- Cu4SiGeS6 (P1, No. 1): MACE-MPA-0 (machine-learned potential) bulk elastic modulus 72 GPa
- Sr5SnSe6(010) surface (C2/m, No. 12), 6.5 Å thick film: LDA E_vac − E_CBM 2.24 eV
- ScZr3Co8 (R3m, No. 160), Lu substitutional on Sc (Lu(Sc)), 1 of 4 replaced: r2SCAN+SOC (remark: doubtful: it includes the strain energy of another functional's geometry) ΔE_sub 0.31 eV
- Ba3Ti2MoO9 (P-3m1, No. 164): PBEsol+DMFT largest paramagnetic-state d-shell local moment at long times 1.476 μB, largest instantaneous d-electron local moment 2.033 μB
- tungsten(VI) oxide (P-421m, No. 113), Zn substitutional on W (Zn(W)), 1 of 8 replaced: SCAN+rVV10 (remark: doubtful: it includes the strain energy of another functional's geometry) ΔE_sub 10.68 eV
- Co5Pd(110) surface (P4/mmm, No. 123), 7.2 Å thick film: MS-B86bl (remark: doubtful: it includes the strain energy of another functional's geometry) surface energy per unit area 2.11 J/m²
- MgZn2S3 (I-4m2, No. 119): HSE06@PBE calculated bandgap 3.66 eV
- Li2BaSrBi2(11-20) surface (P-3m1, No. 164), 9.9 Å thick film: LDA E_vac − E_VBM 3.08 eV
- Ca2MnGaO5 (Cm, No. 8), N substitutional on O (N(O)) (next to 1 Ga), 1 of 20 replaced: r2SCAN unit cell dimension a 7.691 angstrom, unit-cell edge length b 14.74 angstrom, unit-cell parameter c 5.311 angstrom, ⟨d_NN⟩ at the dopant site 1.853 angstrom, relative variation of the volume per atom -0.868 %
- Au14AgAl (P4/mmm, No. 123), neutral vacancy on the Au sublattice (V(Au)) (site 4 of 5), 32-site supercell, all Δμ = 0 relative to the elemental phases: MS2 (remark: doubtful: it includes the strain energy of another functional's geometry) E_f 0.96 eV
- dinickel germanide (P63/mmc, No. 194), Ta substitutional on Ge (Ta(Ge)), 16.7% Ta-doped: PBEsol DOS near E_F (about ±0.4 eV) 0.521 states/eV per atom
- CoPt2Ni(11-20) surface (R-3m, No. 166), 5.3 Å thick film: HISS DOS near E_F (about ±0.2 eV) 0.131 states/eV per atom, near-E_F spin polarization 31.09 %, largest local magnetic moment (spin contribution) 2.423 μB